Computed values

LaHfIr2 (P4/mmm) / GGA-PBEsol / formation energy per atom: -0.71 eV per atom
Sr2Ag2CoO2S2 (I4/mmm) / r²SCAN / incompressibility: 80 GPa
Hf4Co (I4/m), under 6 GPa / SevenNet-0 (machine-learned potential) / lowest zone-center optical phonon frequency (negative if imaginary): 37.01 cm-1
RaAs2O6 (P-31m) / r²SCAN / total (electronic + ionic) dielectric constant: 10.2
MoSiGe (P3212), at 3 GPa / HSE / unit-cell parameter a: 4.650 Å / lattice parameter c: 6.627 Å / ρ: 7.894 g/cm3 / average nearest-neighbor distance ⟨dNN⟩: 2.580 Å / shortest Si nearest-neighbour distance: 2.579 Å / longest Si–neighbour distance in the first coordination sphere: 2.697 Å
ZnGeP2 (zinc germanium phosphide) (P-4m2) / r²SCAN / lowest zone-center optical phonon frequency (negative if imaginary): 101.8 cm-1 / average lattice thermal conductivity at 300 K: 51.88 W m⁻¹ K⁻¹ / lattice contribution to the thermal conductivity normal to the c axis at 300 K: 54.35 W m⁻¹ K⁻¹ / lattice contribution to the c-axis thermal conductivity at 300 K: 46.94 W m⁻¹ K⁻¹ / average κL at 300 K (isotopically pure): 59.58 W m⁻¹ K⁻¹ [experiment: ZnGeP2 (I-42d): thermal conductivity = 35 W/(m K) (single crystal, in the basal plane); ZnGeP2 (chalcopyrite, I-42d): thermal conductivity = 0.35 W/(cm K), or 35 W/(m K) (single crystal), thermal conductivity = 36 W/(m K) (single crystal, along c)]
MgLaCo2P2 (P-3m1) / HSE (remark: without LO-TO splitting) / highest optical phonon frequency at Γ: 410 cm-1
SeS2 (selenium disulfide) (C2), uniaxially strained by +1.5% along [010], zero transverse strain / BEEF-vdW (remark: doubtful: it relaxed to a cell whose proportions differ from the given one's by over 8%) / energy difference ΔE with respect to the unstrained lattice: 0.050 meV atom⁻¹ / axial stress under uniaxial loading (tensile positive): 0.092 GPa
chalcopyrite zinc germanium nitride / BEEF-vdW / CBM effective mass: 0.16 m₀
Ni3Cu (I4/mmm) / r²SCAN (remark: without LO-TO splitting) / highest optical phonon frequency at Γ: 294 cm-1
Ca4SeTe3 (R3m) / TASK / CBM effective mass: 1.81 m₀
CaMgRh2N2 (Fmmm) / PET-MAD-S 1.6 (machine-learned potential) / Hill-averaged shear modulus GH: 56.00 GPa / Young's modulus E in the Hill approximation: 148.5 GPa / highest phonon frequency at q = 0 for the cell used in the calculation: 864.5 cm-1 / mixing energy relative to CaRhN and MgRhN in the P42/mmc structure: 3.276 meV atom⁻¹ / polycrystalline Poisson's ratio ν (Hill average): 0.326 / speed of sound (longitudinal, polycrystalline): 6.135 km s⁻¹
ErAu5 (F-43m) / GGA-PBEsol / ρ: 16.75 g/cm3 / average nearest-neighbor distance ⟨dNN⟩: 2.875 Å / unit-cell parameter a: 7.702 Å / mean distance between the erbium site and the 16 closest atoms: 3.229 Å
ZnHOF (R3m), starting from the monoclinic Cm structure / SOGGA11 / total (electronic + ionic) dielectric constant: 7.5
ScHf3Ta2 (P-62m) / MACE-MPA-0 (machine-learned potential) / lowest zone-center optical phonon frequency (negative if imaginary): 39.85 cm-1
YAsTe (P4/nmm), under 4.5 GPa / PET-OMat-S (machine-learned potential) / lowest zone-center optical phonon frequency (negative if imaginary): 25.26 cm-1